Simulation summary

With r²SCAN, we obtain for rhombohedral manganese palladium telluride (MnPdTe) (R3m) a density of states within about 0.4 eV of the Fermi level of 0.084 states/eV per atom and a largest spin moment on one atom of 4.290 μB.
With HSE, we obtain for Zn substituting for Al (next to 6 Al, 3 Hf and 3 Nb) in Hf3NbAl2C2 (P3m1) (1 in 8) a density of states within about 0.4 eV of the Fermi level of 0.288 states/eV per atom.
Calculations on Br substituting for Se (8-fold site) in Pd3Se2 (Cmcm) (1 in 12) with GGA-PBEsol yield a density of states within about 0.4 eV of the Fermi level of 0.575 states/eV per atom.
Calculations on triclinic zirconium iridium phosphide (Zr₂IrP) (P1̄) with optB88-vdW yield a density of states within about 0.4 eV of the Fermi level of 0.700 states/eV per atom.
With r²SCAN, we obtain for monoclinic AcMnOTe₂ (C2/m) (remark: not the ground state) a density of states within about 0.4 eV of the Fermi level of 0.255 states/eV per atom, a spin polarisation near the Fermi level of 70.51 % and a largest spin moment on one atom of 4.090 μB.
With r²SCAN, we obtain for Mo substituting for Nb in PdNb2S6 (C2/m) (1 in 6) a density of states within about 0.4 eV of the Fermi level of 0.186 states/eV per atom.
With r2SCAN+rVV10, we obtain for tin on the gallium site (Sn_Ga) (site 2 of 2) in tetragonal Sr-Ga-Bi compound Sr₅Ga₂Bi (I4/mcm) (Sn doping level: 12.5%) a density of states within about 0.4 eV of the Fermi level of 0.750 states/eV per atom.
Calculations on cubic Mg-Zr-Au-In compound MgZrAuIn (F4̄3m) with SOGGA (remark: doubtful: the average over energy may be far from the value at the Fermi level itself, and can even change the other way) yield a density of states within about 0.4 eV of the Fermi level of 0.662 states/eV per atom.
Calculations on a neutral V-on-Mo antisite in V2MoCr (Fm-3m) (32-atom cell) with r²SCAN yield a density of states within about 0.4 eV of the Fermi level of 1.034 states/eV per atom.
With SOGGA, we obtain for antimony on the tin site (Sb_Sn) in tetragonal Au-Cu-Sn compound Au₂Cu₂Sn (P4/mbm) (1 of 6 replaced) a density of states within about 0.4 eV of the Fermi level of 0.276 states/eV per atom.
Calculations on a neutral silver-on-molybdenum antisite (Ag_Mo) (site 3 of 3) in monoclinic Mo-Ag compound Mo₅Ag (C2/m) (calculated in a cell of 36 atoms) with GGA-PBEsol yield a density of states within about 0.4 eV of the Fermi level of 0.683 states/eV per atom.
Calculations on cobalt on the nickel site (Co_Ni) (12-fold site) in monoclinic La-Ni-Cu compound LaNi₆Cu₆ (C2/m) (1 of 12 replaced) with HSEsol yield a density of states within about 0.4 eV of the Fermi level of 0.265 states/eV per atom, a spin polarisation near the Fermi level of -2.07 % and a largest spin moment on one atom of 1.862 μB.
Calculations on La substituting for Ba (site 3 of 4) in Ba7In3O2 (P2/m) (1 in 14) with r²SCAN yield a density of states within about 0.4 eV of the Fermi level of 0.487 states/eV per atom.
With BLYP, we obtain for orthorhombic Ta-V-Ni compound TaV₂Ni (Ama2) a density of states within about 0.4 eV of the Fermi level of 1.298 states/eV per atom.
Calculations on Hf substituting for Zr in ZrAuIn (P63mc) (1 in 12) with HSE yield a density of states within about 0.4 eV of the Fermi level of 0.228 states/eV per atom.
With r²SCAN, we obtain for tetragonal ordered LaP₀.₅As₀.₅ (P4/mmm) a density of states within about 0.4 eV of the Fermi level of 0.109 states/eV per atom.
Calculations on a neutral magnesium vacancy (V_Mg) in cubic Mg-Y-Ag-Cu compound MgYAgCu (F4̄3m) (calculated in a cell of 32 atoms) with HSE yield a density of states within about 0.4 eV of the Fermi level of 0.581 states/eV per atom.
Calculations on trigonal ordered Hf₁.₅Zr₀.₅N (P3̄m1) with HSE yield a density of states within about 0.4 eV of the Fermi level of 0.479 states/eV per atom.
Calculations on vanadium on the tantalum site (site 2 of 3) in trigonal titanium tantalum aluminum carbide (TiTa₅Al₂C₄) (P3̄m1) (1 of 20 replaced) with r2SCAN+SOC yield a density of states within about 0.4 eV of the Fermi level of 0.253 states/eV per atom.
Calculations on a neutral bismuth vacancy (V_Bi) in orthorhombic strontium bismuth arsenide (SrBiAs) (Cmcm) (calculated in a cell of 30 atoms) with vdW-DF3-opt1 (remark: doubtful: the cells may differ in a second way, such as a distortion that only some of them made, so their differences needn't come from the stated change) yield a density of states within about 0.4 eV of the Fermi level of 0.395 states/eV per atom.
Calculations on zinc on the germanium site (Zn_Ge) (5-fold site) in orthorhombic lanthanum scandium rhodium germanide (La₂ScRh₄Ge₃) (C222) (1 of 9 replaced) with HSE (remark: doubtful: this method may have relaxed the cell to another structure than the given one) yield a density of states within about 0.4 eV of the Fermi level of 0.380 states/eV per atom.
With vdW-DF-C09, we obtain for Ni substituting for Cu in La2Pd3CuAl4 (P-4m2) (1 in 4) a density of states within about 0.4 eV of the Fermi level of 0.727 states/eV per atom.
With GGA-PBEsol, we obtain for a neutral iridium-on-tungsten antisite (Ir_W) (site 1 of 3) in tetragonal W-Ir-Cu-Al compound W₄IrCuAl₁₀ (P4/mmm) (calculated in a cell of 32 atoms) a density of states within about 0.4 eV of the Fermi level of 0.448 states/eV per atom.
Calculations on tetragonal vanadium tantalum niobium carbide (VTa₂NbC₄) (I4̄m2) with GGA-PBEsol yield a density of states within about 0.4 eV of the Fermi level of 0.443 states/eV per atom.